Computed values

Formula & System & Theory & Remark & +2/+1 transition level above the VBM of bixbyite In2O3 [eV] & +2/0 transition level above the VBM of bixbyite In2O3 [eV] \\
\hline
an O vacancy near the interface of amorphous Al2O3 on bixbyite In2O3(001) & 1.9 Å into the amorphous Al2O3 from interface 2, at a site bonded to 3 Al & TASK & one site in one model; one charge is only metastable; a lower structure may be missing; the same calculation in HSE06 missed its lab check & 4.49 & 3.95 \\